Simulation summary

- H (Pa-3): vdW-DF calculated band gap Eg 9.6 eV; vs experiment: H2 (solid, P63/mmc): band gap 15.0 eV (solid molecular hydrogen)
- rhombohedral SnGeO3 (R-3): M05-2X calculated band gap Eg 5.2 eV
- orthorhombic La4Au2Zn3Ag3 (Fmm2): vdW-DF-cx calculated band gap Eg 0.0 eV
- GaNbO4 (F-43m), -0.75% uniaxial strain along [110]: HSE06 hybrid DFT calculated band gap Eg 6.6 eV
- rhombohedral As2O3 (R3m): HSEsol calculated band gap Eg 4.4 eV; vs experiment: As2O3 (monoclinic, P21/c): band gap 4.0 eV
- zinc-blende GaN (F-43m): PBE0 calculated band gap Eg 3.7 eV; vs experiment: band gap 3.23 eV (zincblende, direct, modulated photoreflectance)
- V2WMo (Fm-3m), at 3 GPa: LDA (VWN) calculated band gap Eg 0.0 eV
- tetragonal Cd2SPo (I-42d): DFT (PBEsol) calculated band gap Eg 0.0 eV
- tetragonal CsNaCdSe2 (I-4m2): r2SCAN meta-GGA calculated band gap Eg 1.8 eV
- cubic Pb7SnSe8 (Fm-3m): r2SCAN meta-GGA calculated band gap Eg 0.2 eV
- rhombohedral K2NaYI6 (R3): r2SCAN+SOC calculated band gap Eg 3.6 eV
- tetragonal CdCuZn2 (P4/mmm), lattice fixed to that of AgCuZn2: AM05 calculated band gap Eg 0.0 eV
- Rb2InBiI6 (R-3), -2.4% biaxial strain in the (11-20) plane: HSE06 hybrid DFT calculated band gap Eg 1.0 eV
- rhombohedral InAl4N2P3 (R3m): HISS+SOC calculated band gap Eg 1.1 eV
- NaH2SI (Pmma): DSH calculated band gap Eg 6.4 eV
- rhombohedral Zn2Cu3Ge (R-3m), lattice fixed to that of Mg2Cu3Ge: HSE06 hybrid DFT calculated band gap Eg 0.0 eV
- trigonal Ba2SrBi2 (P-3m1): revTPSS calculated band gap Eg 0.2 eV
- Ag2CrInO4 (C2/m): HSE06 hybrid DFT (remark: not the ground state) calculated band gap Eg 2.2 eV
- rhombohedral NaAgCl6 (R-3): HSE06 hybrid DFT calculated band gap Eg 1.1 eV
- monoclinic CVMo (P2/m): HSEsol calculated band gap Eg 0.0 eV; vs experiment: CVMo (hexagonal): band gap 0 eV (a metal, no gap)
- rhombohedral Na2SnGeCl6 (R3), -1% [1-100] uniaxial strain: HSE06 hybrid DFT calculated band gap Eg 4.6 eV
- rhombohedral In3Ga5P2As6 (R3m), biaxially strained by -0.8% in the (0001) plane: GW (G₀W₀@r2SCAN) calculated band gap Eg 0.8 eV
- tetragonal MoNi2Al3 (P4/mmm): DFT (PBEsol) calculated band gap Eg 0.0 eV
- Hf3TaNi2 (Fmm2): HSE06 hybrid DFT calculated band gap Eg 0.0 eV